Simulation summary

r2SCAN+rVV10 run on CsCoRhSe3 (cesium cobalt rhodium selenide) [P21/m] finished: hole effective mass m_h* at 12° from [001] = 1.5 m_0, effective hole mass parallel to b = 5.9 m_0, hole effective mass at 12 degrees from the direction perpendicular to the bc plane = 7.0 m_0
r2SCAN meta-GGA run on Tl3Sc3HfS8 (thallium scandium hafnium sulfide) [R-3m] finished: m_h* (ab plane) = 1.0 m_0, hole effective mass along c = 0.18 m_0
r2SCAN+rVV10 run on BaCuSTe2Y [Cmcm] finished: m*_h,a = 0.29 m_0, effective hole mass parallel to b = 0.69 m_0, hole effective mass along c = 2.1 m_0
r2SCAN+rVV10 run on Tl2Pb3Br8 (thallium lead bromide) [C2/m] finished: effective hole mass along a direction tilted 20° from the normal to the a–b plane = 0.45 m_0, effective hole mass parallel to b = 2.5 m_0, [10−1] hole mass = 2.9 m_0
r2SCAN meta-GGA run on BBa2BrO3 [P-3m1] finished: m_h* (ab plane) = 1.3 m_0
r2SCAN+U+rVV10 run on NiMn2O6 (nickel manganese oxide) [P-31m] finished: m_h* (ab plane) = 2.6 m_0, hole effective mass along c = 4.2 m_0
r2SCAN meta-GGA run on Li4Bi2O5 [P-1] finished: m_h* at 19° from [111] = 1.6 m_0, m_h* at 24° from [1−1−1] = 2.5 m_0, m_h* at 16° from [01−1] = 3.0 m_0
r2SCAN+rVV10 run on C8H5NO6 [C2/c] finished: effective hole mass parallel to b = 4.2 m_0, m*_h,a = 7.1 m_0
r2SCAN meta-GGA run on BaTiS3 (barium titanium sulfide) [Pnma] finished: m*_h,a = 0.93 m_0, hole effective mass along c = 0.98 m_0, effective hole mass parallel to b = 1.8 m_0
r2SCAN+rVV10 run on CuO3Se [C2/m] finished: effective hole mass parallel to b = 1.8 m_0, m_h* at 11° from [10−1] = 2.1 m_0, m_h* at 6° from [101] = 9.6 m_0
r2SCAN+rVV10 run on Cs4AlSbCl12 [P4/mmm] finished: m_h* (ab plane) = 1.8 m_0
r2SCAN meta-GGA run on RbTaWO6 (rubidium tantalum tungsten oxide) [Imma] finished: effective hole mass parallel to b = 1.3 m_0, hole effective mass along c = 2.8 m_0, m*_h,a = 4.8 m_0
r2SCAN+rVV10 run on C15H10CdO6 [P2/c] finished: hole effective mass along c = 1.7 m_0, effective hole mass parallel to b = 1.8 m_0
r2SCAN meta-GGA run on K2BaThO4 (potassium barium thorium oxide) [P2/m] finished: hole effective mass m_h* at 10° from [001] = 1.1 m_0, effective hole mass parallel to b = 7.3 m_0, hole effective mass at 10 degrees from the direction perpendicular to the bc plane = 14 m_0
r2SCAN+rVV10 run on ZrS2 (zirconium sulfide) [P63mc] finished: m_h* (ab plane) = 2.5 m_0, hole effective mass along c = 0.39 m_0
r2SCAN+rVV10 run on K4ZnAs2 (potassium zinc arsenide) [R-3m] finished: m_h* (ab plane) = 2.9 m_0, hole effective mass along c = 16 m_0
r2SCAN+rVV10 run on InNaSSe [I212121] finished: hole effective mass along c = 0.46 m_0, m*_h,a = 1.2 m_0, effective hole mass parallel to b = 1.4 m_0
r2SCAN+U run on C2CaO6V [R-3] finished: m_h* (ab plane) = 13 m_0
r2SCAN meta-GGA run on Ag3O8P2 [P1] finished: m_h* at 14° from [111] = 1.6 m_0, m_h* at 9° from [11−1] = 3.6 m_0, m_h* at 7° from [1−10] = 7.2 m_0
r2SCAN meta-GGA run on BaCu2O10SrY4 [Pmc21] finished: hole effective mass along c = 12 m_0, m*_h,a = 22 m_0, effective hole mass parallel to b = 48 m_0
r2SCAN meta-GGA run on B5LaMgO10 [P21/c] finished: hole band mass in a direction inclined at 12° to [100] = 11 m_0, effective hole mass along a direction tilted 12° from the normal to the a–b plane = 19 m_0, effective hole mass parallel to b = 23 m_0
r2SCAN+rVV10 run on Br2Cl4Fr2Po [I4/mmm] finished: m_h* (ab plane) = 2.9 m_0, hole effective mass along c = 0.92 m_0
r2SCAN+rVV10 run on Cs2Se5 (cesium selenide) [P212121] finished: m*_h,a = 2.1 m_0, effective hole mass parallel to b = 3.1 m_0, hole effective mass along c = 11 m_0
r2SCAN meta-GGA run on BaBrO2Tl [Cmcm] finished: effective hole mass parallel to b = 2.1 m_0, hole effective mass along c = 2.2 m_0, m*_h,a = 5.9 m_0